Relaxed structures from a DFT study of the gas-phase protolysis WH2Cp2 + HBr → WHCp2Br + H2

They can include metastable forms and fragments. Learned potentials proposed many of the starting structures.

The reactants' complex (1 Br, 10 C, 13 H and 1 W atoms, singlet), relaxed in ωB97X-D3(BJ):
25
pbc="F F F"
W -0.034 0.316 0.092
C 1.342 1.18 -1.494
H 2.248 1.743 -1.279
C 0.055 1.735 -1.765
H -0.204 2.79 -1.718
C -0.839 0.68 -2.07
H -1.899 0.791 -2.291
C -0.133 -0.56 -2.002
H -0.541 -1.54 -2.243
C 1.226 -0.244 -1.66
H 2.043 -0.96 -1.589
C 1.42 0.215 1.834
H 2.323 0.816 1.914
C 0.153 0.525 2.415
H -0.094 1.44 2.949
C -0.741 -0.54 2.148
H -1.789 -0.577 2.439
C -0.056 -1.544 1.398
H -0.466 -2.506 1.096
C 1.292 -1.078 1.218
H 2.095 -1.636 0.742
H -0.39 1.907 0.563
H -1.739 0.389 0.153
Br -3.12 -2.207 -0.569
H -2.153 -1.135 -0.282
